DFT results

| Crystal | System | Method | Remark | Second-intermediate free energy referenced to the free reactants (adduct, 25 °C) [kJ/mol] |
|---|---|---|---|---|
| aqueous cleavage of the Si-O bond of SiH-O at a corner of the cage Si4O6, whose other corners bear H (a cluster model of hydrogen silsesquioxane) by water (helped by H3PO4) | 3 further explicit waters, etchant at 1 mol/L, associative path | ωB97M-V/C-PCM//B3LYP-D4 | this method missed its lab check | 43.5 |
| the aqueous cleavage of the Si-O bond of Si(OH)2F-OSi(OH)3 (a cluster model of SiO2) by HF with H3PO4 | 3 further explicit waters, etchant at 1 mol/L, its parts already together, associative path | ωB97M-V/C-PCM//B3LYP-D4 | this method missed its lab check | 39.9 |
| aqueous cleavage of the Si-O bond of SiF3-OB(OH)3⁻ (a cluster model of borosilicate glass) by HF with H3O⁺ | 3 further explicit waters, etchant at 1 mol/L, its parts already together, associative path | r2SCAN-D4/SMD//B3LYP-D4 | this method missed its lab check | -36.1 |